Calculated properties

Sr2FeGa3 (P63/mmc); DFT (r2SCAN); reflectance dip wavelength: 440 nm; dip reflectance: 43 %
CdYbBaSbP (Cmc21); hybrid DFT (HSE06); calculated smallest direct band-gap energy E_g,dir: 0.88 eV; calculated band gap with SOC: 0.47 eV; calculated smallest same-k valence-to-conduction gap with SOC: 0.71 eV
FeCo4La2Sr3O15 (P1); r2SCAN+U; nearest-neighbour bond length d(Co–O): 1.81 Å; nearest-neighbour bond length d(Fe–O): 1.92 Å; nearest-neighbour bond length d(La–O): 2.55 Å; nearest-neighbour bond length d(Sr–O): 2.57 Å
EuPtCd intermetallic (Pnma); DFT (r2SCAN); stiffness coefficient c44: 38.8 GPa; stiffness coefficient c55: 25.1 GPa; stiffness coefficient c66: 32.3 GPa
Sr3Pt4Al4 intermetallic (I-43m); DFT (r2SCAN); DOS at the Fermi level (SOC included): 0.44 per eV per atom
titanium vanadium antimonide TiVSb (Pmmn); DFT (r2SCAN); unscreened free-carrier plasma energy ħω_p: 1.54 eV; smallest eigenvalue of the unscreened plasma frequency tensor: 1.26 eV; lowest plasmon energy: 18.02 eV; solar absorptance α_s (opaque): 46 %; visible light transmission (VLT) through a 10 nm film: 22 %; width of the energy range where the principal components of Re ε differ in sign: 0.00 eV
TaV4Al3 intermetallic (Pmmm); DFT (r2SCAN); nearest-neighbour bond length d(V–Al): 2.68 Å; smallest aluminum–aluminum separation d_min: 2.69 Å; nearest-neighbour bond length d(Ta–Al): 2.69 Å; smallest vanadium–vanadium separation d_min: 2.69 Å
cesium calcium mercury fluoride Cs3CaHg2F9 (P-3m1); DFT (r2SCAN); volume: 19.0 Å3/atom